Relaxed structures from a DFT study of Li on Mg's site next to interstitial H in MgO (Fm-3m)

They can include metastable forms, forms that only their symmetry keeps from distorting, and reference structures, such as a clean host or a free molecule. Many lattices were held, and may come from another functional. Learned potentials proposed many of the starting structures, and made any amorphous part.

A supercell with the defect (1 H, 1 Li, 38 Mg and 39 O atoms), relaxed in r2SCAN:
79
Lattice="-6.3057 4.2038 -6.3057 4.2038 6.3057 -6.3057 6.3057 -4.2038 -6.3057" pbc="T T T"
O 4.197 6.306 -16.82
Mg 2.1 4.198 -14.708
O 4.205 4.203 -14.711
Mg 6.345 4.195 -14.682
O 2.104 6.302 -14.699
Mg 0.045 0.039 -12.611
O 0.041 2.113 -12.612
Mg 2.096 2.109 -12.611
O 4.165 2.091 -12.612
Mg 6.157 2.053 -12.612
O 8.398 2.077 -12.611
H 7.942 2.937 -12.6
O 6.313 4.14 -12.611
Mg 0.005 4.215 -12.611
O 2.106 4.211 -12.611
Mg 4.202 4.207 -12.611
O 0.003 6.324 -12.611
Mg 2.103 6.307 -12.611
Mg -0.003 8.409 -12.611
Mg 2.105 -0.003 -10.499
O 4.203 0.006 -10.512
Mg 6.303 -0.006 -10.501
O 8.405 0.014 -10.52
O -2.093 2.093 -10.478
Mg -0.022 2.105 -10.53
O 2.099 2.101 -10.5
Mg 4.19 2.104 -10.493
O 6.311 2.092 -10.524
Mg -2.099 4.193 -10.523
O 0.002 4.212 -10.509
Mg 2.1 4.199 -10.515
O 4.205 4.203 -10.512
Mg 6.344 4.195 -10.54
O -2.104 6.319 -10.506
Mg -0.008 6.311 -10.514
O 2.104 6.302 -10.524
Mg -2.099 8.415 -10.504
O -0.003 8.408 -10.511
Mg 8.415 2.115 -10.439
Mg 2.109 6.321 -8.475
O 4.213 -2.11 -8.439
Mg 6.284 -2.099 -8.387
Mg 0.013 -0.003 -8.398
O 2.108 -0.006 -8.401
Mg 4.207 -0.01 -8.394
O 6.308 0.008 -8.409
Mg -2.099 2.108 -8.407
O 0.006 2.1 -8.402
Mg 2.1 2.096 -8.41
O 4.201 2.115 -8.411
Mg 6.298 2.108 -8.403
Mg -4.201 4.201 -8.418
O -2.102 4.209 -8.406
Mg -0.002 4.198 -8.417
O 2.099 4.219 -8.396
Mg 4.206 4.211 -8.413
O 6.303 4.204 -8.407
O -4.206 6.305 -8.417
Mg -2.116 6.308 -8.425
O 0.005 6.296 -8.394
O 4.197 6.306 -8.403
Li 4.37 -1.753 -6.308
O 0.013 -0.007 -6.306
Mg 2.136 -0.025 -6.306
O 4.217 0.087 -6.306
O -2.099 2.102 -6.306
Mg -0.001 2.089 -6.306
O 2.096 2.1 -6.306
Mg 4.205 2.115 -6.306
Mg 2.085 4.141 -6.305
O -4.201 4.198 -6.306
Mg -2.123 4.186 -6.306
O -0.007 4.204 -6.306
O 4.176 4.233 -6.306
Mg 0.013 -0.003 -4.213
O 2.108 -0.006 -4.21
Mg -2.099 2.108 -4.205
O 0.006 2.1 -4.21
Mg 2.1 2.096 -4.202

A supercell with the defect (1 H, 1 Li, 38 Mg and 39 O atoms), relaxed in HSE06:
79
Lattice="-6.3057 4.2038 -6.3057 4.2038 6.3057 -6.3057 6.3057 -4.2038 -6.3057" pbc="T T T"
O 4.197 6.306 -16.82
Mg 2.1 4.198 -14.708
O 4.205 4.203 -14.711
Mg 6.345 4.194 -14.681
O 2.104 6.302 -14.698
Mg 0.045 0.039 -12.611
O 0.04 2.114 -12.612
Mg 2.095 2.109 -12.611
O 4.164 2.091 -12.611
Mg 6.155 2.053 -12.612
O 8.397 2.082 -12.611
H 7.943 2.938 -12.601
O 6.315 4.138 -12.611
Mg 0.006 4.216 -12.611
O 2.106 4.211 -12.611
Mg 4.202 4.208 -12.611
O 0.003 6.324 -12.611
Mg 2.103 6.307 -12.611
Mg -0.003 8.408 -12.611
Mg 2.104 -0.003 -10.499
O 4.203 0.006 -10.512
Mg 6.303 -0.005 -10.501
O 8.405 0.015 -10.521
O -2.092 2.093 -10.479
Mg -0.023 2.105 -10.53
O 2.099 2.101 -10.5
Mg 4.189 2.105 -10.492
O 6.311 2.092 -10.523
Mg -2.098 4.192 -10.523
O 0.002 4.212 -10.508
Mg 2.1 4.199 -10.514
O 4.205 4.203 -10.512
Mg 6.345 4.194 -10.541
O -2.105 6.318 -10.506
Mg -0.008 6.311 -10.514
O 2.104 6.302 -10.524
Mg -2.1 8.415 -10.504
O -0.003 8.408 -10.51
Mg 8.415 2.116 -10.439
Mg 2.109 6.321 -8.477
O 4.214 -2.109 -8.439
Mg 6.284 -2.099 -8.388
Mg 0.013 -0.004 -8.398
O 2.107 -0.007 -8.401
Mg 4.207 -0.011 -8.395
O 6.308 0.009 -8.409
Mg -2.099 2.108 -8.407
O 0.006 2.1 -8.402
Mg 2.099 2.095 -8.409
O 4.201 2.115 -8.411
Mg 6.297 2.108 -8.403
Mg -4.201 4.201 -8.418
O -2.102 4.21 -8.405
Mg -0.002 4.198 -8.417
O 2.099 4.219 -8.396
Mg 4.206 4.211 -8.413
O 6.303 4.204 -8.407
O -4.207 6.305 -8.417
Mg -2.117 6.308 -8.425
O 0.004 6.296 -8.394
O 4.197 6.306 -8.402
Li 4.377 -1.75 -6.309
O 0.013 -0.007 -6.306
Mg 2.136 -0.027 -6.306
O 4.217 0.084 -6.306
O -2.099 2.102 -6.306
Mg -0.002 2.088 -6.306
O 2.096 2.099 -6.306
Mg 4.204 2.114 -6.306
Mg 2.084 4.14 -6.305
O -4.201 4.198 -6.306
Mg -2.124 4.185 -6.306
O -0.007 4.204 -6.306
O 4.175 4.232 -6.306
Mg 0.013 -0.004 -4.213
O 2.108 -0.007 -4.211
Mg -2.099 2.108 -4.204
O 0.006 2.1 -4.21
Mg 2.099 2.095 -4.202

A supercell with the defect (1 H, 1 Li, 38 Mg and 39 O atoms), relaxed in PBEsol:
79
Lattice="-6.3057 4.2038 -6.3057 4.2038 6.3057 -6.3057 6.3057 -4.2038 -6.3057" pbc="T T T"
O 4.197 6.306 -16.821
Mg 2.102 4.199 -14.709
O 4.208 4.202 -14.71
Mg 6.347 4.193 -14.684
O 2.105 6.302 -14.699
Mg 0.038 0.044 -12.611
Mg 6.154 2.041 -12.612
O 0.04 2.115 -12.612
Mg 2.095 2.109 -12.611
O 4.163 2.091 -12.611
O 8.384 2.1 -12.611
H 7.888 2.963 -12.604
O 6.335 4.127 -12.611
Mg 0.006 4.216 -12.611
O 2.108 4.211 -12.611
Mg 4.204 4.205 -12.611
O 0.003 6.324 -12.611
Mg 2.104 6.306 -12.611
Mg -0.004 8.409 -12.611
Mg 2.104 -0.003 -10.5
O 4.204 0.005 -10.512
Mg 6.304 -0.007 -10.499
O 8.406 0.016 -10.522
O -2.091 2.095 -10.48
Mg -0.021 2.105 -10.529
O 2.099 2.101 -10.499
Mg 4.19 2.104 -10.491
O 6.309 2.09 -10.522
Mg -2.098 4.191 -10.524
O 0.004 4.212 -10.508
Mg 2.101 4.199 -10.514
O 4.208 4.202 -10.513
Mg 6.347 4.193 -10.538
O -2.104 6.318 -10.507
Mg -0.007 6.311 -10.514
O 2.105 6.302 -10.523
Mg -2.099 8.415 -10.505
O -0.002 8.408 -10.51
Mg 8.414 2.119 -10.446
Mg 2.108 6.324 -8.469
O 4.215 -2.108 -8.437
Mg 6.285 -2.099 -8.389
Mg 0.014 -0.004 -8.399
O 2.108 -0.008 -8.401
Mg 4.208 -0.011 -8.394
O 6.309 0.008 -8.409
Mg -2.099 2.107 -8.407
O 0.007 2.1 -8.402
Mg 2.1 2.096 -8.408
O 4.201 2.114 -8.41
Mg 6.299 2.107 -8.403
Mg -4.202 4.201 -8.417
O -2.102 4.209 -8.405
Mg -0.002 4.197 -8.418
O 2.1 4.22 -8.395
Mg 4.206 4.212 -8.412
O 6.303 4.204 -8.407
O -4.206 6.305 -8.418
Mg -2.116 6.307 -8.426
O 0.003 6.294 -8.395
O 4.197 6.307 -8.402
Li 4.385 -1.758 -6.31
O 0.018 -0.011 -6.306
Mg 2.141 -0.028 -6.306
O 4.219 0.083 -6.306
O -2.098 2.1 -6.306
Mg 0.001 2.087 -6.306
O 2.097 2.099 -6.306
Mg 4.204 2.115 -6.306
Mg 2.083 4.147 -6.305
O -4.202 4.198 -6.306
Mg -2.125 4.183 -6.306
O -0.008 4.2 -6.306
O 4.173 4.237 -6.306
Mg 0.013 -0.004 -4.212
O 2.108 -0.008 -4.211
Mg -2.099 2.107 -4.204
O 0.007 2.1 -4.209
Mg 2.1 2.095 -4.204

A supercell with the defect (1 H, 1 Li, 38 Mg and 39 O atoms), relaxed in RPBE:
79
Lattice="-6.3057 4.2038 -6.3057 4.2038 6.3057 -6.3057 6.3057 -4.2038 -6.3057" pbc="T T T"
O 4.197 6.306 -16.821
Mg 2.101 4.199 -14.709
O 4.208 4.202 -14.71
Mg 6.345 4.195 -14.684
O 2.105 6.302 -14.699
Mg 0.04 0.042 -12.611
Mg 6.159 2.049 -12.612
O 0.033 2.113 -12.612
Mg 2.094 2.109 -12.611
O 4.164 2.092 -12.611
O 8.393 2.092 -12.611
H 7.916 2.952 -12.602
O 6.334 4.136 -12.611
Mg 0.003 4.214 -12.611
O 2.107 4.211 -12.611
Mg 4.205 4.206 -12.611
O 0.003 6.324 -12.611
Mg 2.104 6.306 -12.611
Mg -0.003 8.409 -12.611
Mg 2.104 -0.002 -10.5
O 4.204 0.005 -10.511
Mg 6.303 -0.007 -10.5
O 8.406 0.016 -10.522
O -2.092 2.094 -10.489
Mg -0.022 2.105 -10.531
O 2.098 2.102 -10.5
Mg 4.191 2.104 -10.493
O 6.31 2.091 -10.523
Mg -2.098 4.192 -10.525
O 0.003 4.212 -10.508
Mg 2.101 4.199 -10.514
O 4.208 4.202 -10.513
Mg 6.345 4.194 -10.539
O -2.104 6.318 -10.507
Mg -0.007 6.31 -10.514
O 2.105 6.302 -10.523
Mg -2.099 8.415 -10.504
O -0.002 8.408 -10.509
Mg 8.414 2.118 -10.445
Mg 2.108 6.323 -8.47
O 4.214 -2.109 -8.429
Mg 6.284 -2.098 -8.387
Mg 0.013 -0.003 -8.4
O 2.107 -0.007 -8.402
Mg 4.207 -0.011 -8.393
O 6.309 0.009 -8.409
Mg -2.099 2.107 -8.409
O 0.006 2.1 -8.403
Mg 2.1 2.095 -8.409
O 4.201 2.114 -8.41
Mg 6.299 2.107 -8.403
Mg -4.202 4.201 -8.417
O -2.102 4.209 -8.406
Mg -0.002 4.197 -8.418
O 2.1 4.22 -8.395
Mg 4.207 4.211 -8.413
O 6.304 4.204 -8.408
O -4.207 6.305 -8.417
Mg -2.115 6.307 -8.425
O 0.004 6.295 -8.395
O 4.197 6.306 -8.402
Li 4.368 -1.762 -6.309
O 0.016 -0.01 -6.306
Mg 2.138 -0.028 -6.306
O 4.217 0.082 -6.306
O -2.099 2.1 -6.306
Mg -0.001 2.087 -6.306
O 2.096 2.098 -6.306
Mg 4.204 2.116 -6.306
Mg 2.084 4.144 -6.305
O -4.201 4.199 -6.306
Mg -2.123 4.185 -6.306
O -0.006 4.201 -6.306
O 4.174 4.236 -6.306
Mg 0.013 -0.003 -4.211
O 2.107 -0.007 -4.21
Mg -2.099 2.107 -4.202
O 0.006 2.1 -4.208
Mg 2.1 2.095 -4.203
